Calculated properties

Sn6PdY2 [Cmmm] by r2SCAN meta-GGA -> second-order elastic constant C11 126 GPa, second-order elastic constant C12 41.8 GPa, second-order elastic constant C13 53.9 GPa, second-order elastic constant C22 105 GPa, second-order elastic constant C23 43.0 GPa, second-order elastic constant C33 111 GPa
Zr2TiS6 [C2/m] by r2SCAN+rVV10 -> second-order elastic constant C11 39.2 GPa, second-order elastic constant C12 15.9 GPa, second-order elastic constant C13 29.3 GPa, second-order elastic constant C22 145 GPa, second-order elastic constant C23 22.0 GPa, second-order elastic constant C33 104 GPa
orthorhombic CuBa2Tl2O6 [Cmce] by r2SCAN meta-GGA -> second-order elastic constant C11 138 GPa, second-order elastic constant C12 58.7 GPa, second-order elastic constant C13 44.8 GPa, second-order elastic constant C22 127 GPa, second-order elastic constant C23 51.6 GPa, second-order elastic constant C33 125 GPa
Al5Pd3Sr [Cmcm] by r2SCAN meta-GGA -> second-order elastic constant C44 20.4 GPa, second-order elastic constant C55 37.5 GPa, second-order elastic constant C66 51.9 GPa
Ag2PdF5 [C2/c] by r2SCAN meta-GGA -> second-order elastic constant C44 15.4 GPa, second-order elastic constant C55 21.1 GPa, second-order elastic constant C66 7.4 GPa, second-order elastic constant C15 -2.9 GPa, second-order elastic constant C25 -14.0 GPa, second-order elastic constant C35 -22.6 GPa
Pd12FeTi3 [P4/mmm] by r2SCAN meta-GGA -> second-order elastic constant C11 280 GPa, second-order elastic constant C12 151 GPa, second-order elastic constant C13 151 GPa, second-order elastic constant C33 278 GPa, second-order elastic constant C44 115 GPa, second-order elastic constant C66 117 GPa
Al8Ga2Pd3 [Cmmm] by r2SCAN meta-GGA -> second-order elastic constant C44 71.9 GPa, second-order elastic constant C55 47.3 GPa, second-order elastic constant C66 54.9 GPa
C12H12CoN8 [P21/c] by r2SCAN+rVV10 -> second-order elastic constant C46 1.3 GPa
Sc4RuAg3 [P4/mmm] by r2SCAN meta-GGA -> second-order elastic constant C11 158 GPa, second-order elastic constant C12 70.3 GPa, second-order elastic constant C13 81.7 GPa, second-order elastic constant C33 121 GPa, second-order elastic constant C44 44.8 GPa, second-order elastic constant C66 40.1 GPa
YLaTe3 [Pnma] by r2SCAN+rVV10 -> second-order elastic constant C44 30.8 GPa, second-order elastic constant C55 29.8 GPa, second-order elastic constant C66 38.4 GPa
BiY6Sb3Te2 [C2/m] by r2SCAN+rVV10 -> second-order elastic constant C44 69.4 GPa, second-order elastic constant C55 33.2 GPa, second-order elastic constant C66 28.9 GPa, second-order elastic constant C15 18.6 GPa, second-order elastic constant C25 -10.0 GPa, second-order elastic constant C35 -8.0 GPa
ZnRhCa4 [C2/c] by r2SCAN meta-GGA -> second-order elastic constant C44 11.3 GPa, second-order elastic constant C55 10.9 GPa, second-order elastic constant C66 5.1 GPa, second-order elastic constant C15 6.3 GPa, second-order elastic constant C25 4.3 GPa, second-order elastic constant C35 -5.0 GPa
Ni8LaCaC2 [P6/mmm] by r2SCAN meta-GGA -> second-order elastic constant C11 223 GPa, second-order elastic constant C12 148 GPa, second-order elastic constant C13 93.0 GPa, second-order elastic constant C33 300 GPa, second-order elastic constant C44 61.7 GPa
PdNiAg2O4 [P2/m] by r2SCAN+U -> second-order elastic constant C46 -1.0 GPa
Na2HfSi2O7 [P-1] by r2SCAN meta-GGA -> second-order elastic constant C24 1.5 GPa, second-order elastic constant C25 8.5 GPa, second-order elastic constant C26 11.0 GPa, second-order elastic constant C34 -14.8 GPa, second-order elastic constant C35 13.3 GPa, second-order elastic constant C36 11.3 GPa
Li2Cr2O7·2H2O [C2/c] by r2SCAN meta-GGA -> second-order elastic constant C46 -4.2 GPa